DFT results

[HSE06 ΔSCF on r²SCAN+rVV10 geometries] (101) surface of α-cristobalite SiO₂ with a single-silanol density of 4.9 nm⁻², C atom (in C5H12CuNO; bonded to H, O and 2 C) of the adsorbed product of the step O-H* + Cu(dmap)2 → O-Cu(dmap)* + Hdmap (dmap = 1-dimethylamino-2-propoxo), areal coverage of 0.61 per square nanometer (remark: its lab check passed, but had no case like this; the product may have lower forms): C 1s binding energy (referenced to the vacuum level of the adsorbate-free surface, calibrated to one measured line) = 292.42 eV
[r²SCAN ΔSCF on r²SCAN+rVV10 geometries] bare Ru(0001) slab, C atom (bonded to 2 H, N and C; C-N 1.47 Å, C-C 1.53 Å; one of 3 alike) of intact adsorbed Zr(NEtMe)4, areal coverage of 0.63 per square nanometer (remark: its lab check passed, but had no case like this): C 1s binding energy (referenced to the Fermi level, calibrated to one measured line) = 285.40 eV